DFT results

optB88-vdW//rev-vdW-DF2 run on cyclo[CH2CH2CH2CH2CH2] adsorbed on Si-terminated tetragonal MoSi2(112) (remark: the same calculation in rev-vdW-DF2 missed its lab check on binding energies) finished: harmonic free energy of adsorption at 10 Pa (200 °C) = 0.63 eV, harmonic free energy of adsorption at 10 Pa (300 °C) = 0.85 eV, harmonic free energy of adsorption at 10 Pa (400 °C) = 1.08 eV
r2SCAN+rVV10 run on unsupported (11-20) nanosheet of 3 cation layers taken from the wurtzite polymorph of ZnO (P6_3mc), unpassivated (remark: not checked against measurements; the k-mesh can miss a band edge) finished: electron affinity (from the bulk band edge, mean of both faces) = 4.72 eV
r2SCAN+rVV10 run on otherwise H-covered Si(001)-2×1, band of the Si-Cl stretch of Cl bonded to Si (mixed with the motion of the slab's own bonds; one mode per cell) at the reacting site before the step Cl* + H* → HCl(g) (with one atom from each of two neighbouring top atoms that aren't dimerised (SiH-Cl and SiH-H); each site atom also has an outer H), 2.4 nm² cell finished: mean length of the stretching bonds = 2.072 Å, Cartesian force constant between the bond's two atoms (along the bond) = 13.7 eV/Å²
HSE06 ΔSCF on r2SCAN geometries run on amorphous In2O3 (a-In2O3), O atom (neighbours In at 2.10 Å (which has 5 O), In at 2.21 Å (6 O), In at 2.21 Å (6 O); 2.48 Å from the defect) at an O vacancy (charge +2; the missing O was bonded to 3 In; nearest metals In at 2.5 Å, In at 2.7 Å, In at 2.8 Å, In at 2.9 Å and In at 3.6 Å) (remark: not checked against measurements; a learned potential made the glass; without the cell's charged background, about 0.2 eV higher per unit of positive charge) finished: core-level O 1s binding-energy shift (relative to its element's mean in the defect-free film) = -0.57 eV
PBE0-D3(BJ)//ωB97X-D3(BJ) run on e + S(OH) → S+ + OH- + e (ion-pair production, gas phase) (remark: not checked against measurements) finished: thermochemical threshold energy at 0 K = 12.13 eV
ωB97X-D3(BJ) run on gaseous GeCl2(NMe3)⁺, doublet, cation of: dichloro(trimethylamine)germanium finished: Ge-Cl distance (center to ligand) = 2.110 Å, Ge-N distance = 2.013 Å, Cl-Ge-Cl angle = 112 degrees, Cl-Ge-N angle = 104 degrees
PBEsol run on polar orthorhombic (Pca2_1) Hf0.5Zr0.5O2, Gd on 6.25% of cation sites, Sc on 6.25% of cation sites, compensating O vacancies on 3.12% of O sites, fully relaxed at zero stress, one Hf14Zr14Gd2Sc2O62 special quasirandom structure, uniform switching path that exchanges the polar and spacer layers (remark: not checked against measurements; the polar phase is strongly distorted) finished: switching barrier = 35.6 meV per formula unit, energy of the reversed state relative to the start, with the dopants left in place = 34.2 meV per formula unit, spontaneous polarization (half the charge switched along c) = 34.0 μC/cm²
ωB97M-V//r2SCAN+rVV10 run on methylated amorphous SiO2 (a model of SiOCH), with 2.8 Si-CH3 and 1.4 OH per nm², inhibitor layer of benzoic acid (bound by PhCOOH + OH* → C7H5O2* + H2O), 1.45 nm² cell (remark: r2SCAN+rVV10 missed its lab check on layers' densities and losses; another form might fill its gaps; one patch of a glass that a learned potential made; the slab may have a lower form; this layer may not form) finished: saturation coverage (until sites run out or further molecules gain over 0.6 eV less than the first) = 0.7 molecules per nm²
scalar-relativistic r2SCAN run on two-atom system of uncharged Sr and Ru in free space, best candidate found for the electronic ground state finished: highest occupied orbital energy (0.3 Å apart) = -1.32 eV, highest occupied orbital energy (0.35 Å apart) = -2.50 eV, highest occupied orbital energy (0.45 Å apart) = -3.05 eV, highest occupied orbital energy (0.5 Å apart) = -3.24 eV, highest occupied orbital energy (0.6 Å apart) = -3.29 eV, highest occupied orbital energy (0.7 Å apart) = -3.41 eV
BEEF-vdW on rev-vdW-DF2 geometries run on adsorbate-free Pt(111) surface, ordered monolayer of the thiol C6H6S (R-SH → RS* + ½ H2, R = phenyl) (remark: this kind of calculation missed its lab check) finished: packing density with the lowest energy per molecule (out of 3.75, 4.28 and 5) = 3.75 molecules/nm²
rev-vdW-DF2//r2SCAN+rVV10 run on Al(111) with 0.9 I per nm² on its terrace, etch step *AlI2 + *I → AlI3(g) (the Al is an adatom, and takes I from the terrace), 1.10 nm² cell (remark: not checked against measurements) finished: reaction energy (to the separated products) = 1.57 eV, reaction energy (to the adsorbed products, before desorption) = -0.23 eV, desorption energy of the gaseous product = 1.80 eV
transition-state theory on rev-vdW-DF2//r2SCAN+rVV10 run on Cu(111) (clean surface), reaction benzotriazole → C6H4N3* + H* (by C-H scission), 0.88 nm² periodic slab, gas held at 10 Pa (remark: this method missed its lab check on sticking probabilities; with estimated vibrations) finished: log10 of the rate constant of the reaction from the adsorbed state in s⁻¹ (250 °C) = 3.6
HISS run on O interstitial defect in amorphous InGaZnO4, peroxide-type site, coordination in charge state 0: O_a (Ga 1.91 Å, Ga 2.08 Å), O_b (Zn 2.00 Å, In 2.17 Å) (remark: a learned potential made the glass; not checked against measurements, and a related check on crystals missed; a single hole may be bound too weakly; one site in one model; includes a lasting rearrangement of the glass; a lower form of another sort isn't counted) finished: transition level below conduction band (-1/-2) = 2.03 eV, transition level above valence band (-1/-2) = 1.26 eV
harmonic transition-state theory on r2SCAN+rVV10//rev-vdW-DF2 run on the reaction CH3C(O)CC(CH3)O* → CH3CCC(CH3)O* + O* on Al-terminated RuAl(100) (remark: the same calculation in rev-vdW-DF2 missed its lab check on barriers) finished: log10 of the forward rate constant in s⁻¹ (200 °C) = 0.1, log10 of the forward rate constant in s⁻¹ (300 °C) = 2.3, log10 of the forward rate constant in s⁻¹ (400 °C) = 3.8, log10 of the backward rate constant in s⁻¹ (300 °C, per site at unit coverages) = 6.5
harmonic transition-state theory on r2SCAN+rVV10//rev-vdW-DF2 run on the reaction Si2H6* + Cl* → SiH3SiH2* + HCl* on Si-terminated TaSi2(10-12) (remark: the same calculation in rev-vdW-DF2 missed its lab check on barriers; an adsorbate has partly split; a lower path, on which other bonds change too, may exist) finished: log10 of the forward rate constant in s⁻¹ (200 °C, per site at unit coverages) = -10.7, log10 of the forward rate constant in s⁻¹ (300 °C, per site at unit coverages) = -6.2, log10 of the forward rate constant in s⁻¹ (400 °C, per site at unit coverages) = -3.1
HSE06 on r2SCAN geometries run on amorphous 4:2:3 indium-gallium-zinc oxide, O atom (bonded to 1 In and 2 Ga at 1.85 to 2.05 Å), sample 1, generated by quenching, no defect introduced (remark: such values missed their lab check; a learned potential made the glass) finished: quadrupole coupling C_Q of ¹⁷O = 5.97 MHz